Simulation summary

According to hybrid DFT (HSE06), tetragonal K1 N2 Nb1 in I4̄2d has a calculated E_gap of 3.18 eV. At the DD-r2SCANH with spin-orbit coupling level, monoclinic O5 Te1 Tl1 V1 in Cc shows a calculated E_gap of 3.94 eV. According to DFT (r2SCAN), rhombohedral Cu2 La1 Li2 Si2 in R3̄m has a calculated E_gap of 0.00 eV. At the DFT (r2SCAN) level, CaBeAl2Si in I4mm shows a calculated E_gap of 0.00 eV. At the hybrid DFT (HSE06) level, BaHgS2 in Pmc21 shows a calculated E_gap of 1.98 eV. At the r2SCAN+rVV10 level, tetragonal Bi1 Mg1 Na1 in P4/nmm shows a calculated E_gap of 0.74 eV. According to DD-r2SCANH with spin-orbit coupling, CdCN2 in R-3m has a calculated E_gap of 4.52 eV. At the r2SCAN+D4 level, tetragonal Cl3 Li6 N1 in I4/m shows a calculated E_gap of 3.12 eV. At the DFT (r2SCAN) level, MgRh2P in Fm-3m shows a calculated E_gap of 0.00 eV. According to GW (G0W0@r2SCAN), SrCd3O4 in Cmmm has a calculated E_gap of 1.38 eV. According to hybrid DFT (HSE06), γ-magnesium hydride in Pbcn has a calculated E_gap of 4.74 eV. At the hybrid DFT (HSE06) level, SeBr2Cl2 in I-42m shows a calculated E_gap of 3.27 eV. According to hybrid DFT (HSE06), trigonal C2 K2 Ni1 in P3̄m1 has a calculated E_gap of 1.12 eV. According to r2SCAN+D4, orthorhombic Si₂CN₂H₂ in Aea2 has a calculated E_gap of 4.98 eV. According to r2SCAN+rVV10, orthorhombic sulfur dichloride in Aea2 has a calculated E_gap of 1.56 eV. At the hybrid DFT (HSE06) level, orthorhombic Ir1 Sb1 Se1 in Pca2₁ shows a calculated E_gap of 1.55 eV. At the hybrid DFT (HSE06) level, antiperovskite Ca3SnO in Pm-3m shows a calculated E_gap of 0.37 eV. At the hybrid DFT (HSE06) level, KBa2SbS4 in Cm shows a calculated E_gap of 2.40 eV. At the GW (G0W0@r2SCAN) level, trigonal As2 Ca1 Mg2 in P3̄m1 shows a calculated E_gap of 2.47 eV. At the hybrid DFT (HSE06) level, orthorhombic Ca5 Sb6 Ti2 in Pbam shows a calculated E_gap of 0.94 eV. According to DFT (r2SCAN), Fe2InO4 in C2/m has a calculated E_gap of 0.27 eV. At the hybrid DFT (HSE06) level, CsZnAs in P63/mmc shows a calculated E_gap of 1.13 eV. At the DFT (r2SCAN) level, SrAg2Si2 in I4/mmm shows a calculated E_gap of 0.00 eV. According to hybrid DFT (HSE06), rhombohedral Ba3 C3 Co1 N3 in R3̄c has a calculated E_gap of 0.05 eV. According to DFT (r2SCAN), beta-tetraphosphorus pentasulfide has a calculated E_gap of 2.63 eV. At the hybrid DFT (HSE06) level, rhombohedral Br2 Hg1 Mg1 in R3̄m shows a calculated E_gap of 2.79 eV. At the hybrid DFT (HSE06) level, LaSb2O4Cl in P4/mmm shows a calculated E_gap of 1.50 eV. According to hybrid DFT (HSE06), cubic As1 Ba1 Cs1 in F4̄3m has a calculated E_gap of 1.33 eV. According to hybrid DFT (HSE06), NaBaBN2 in P4/nmm has a calculated E_gap of 2.91 eV. At the hybrid DFT (HSE06) level, half-Heusler TiIrAs in F4̄3m shows a calculated E_gap of 1.55 eV. At the hybrid DFT (HSE06) level, tetragonal Ag1 Br4 Ga1 in I4₁/a shows a calculated E_gap of 3.71 eV. According to DFT (r2SCAN), rhombohedral Al3 Co1 Th2 in R3̄m has a calculated E_gap of 0.00 eV.